DFT results

Q: What does GGA-PBE give for a two-dimensional structure of MnSiS3?
A: The magnetization M is 0.48 Bohr magnetons per atom.

Task: estimate the r²SCAN result for LiBiO3 [R-3c, no. 167] (at 2.5 GPa).
Answer: lattice parameter along the a axis 5.339 Å, unit-cell edge length c 14.13 Å, ρ 7.537 g/cm3, average nearest-neighbour interatomic distance 1.926 Å, minimum first-shell distance around Li 1.885 Å and maximum distance from Li to its first-shell neighbors 1.885 Å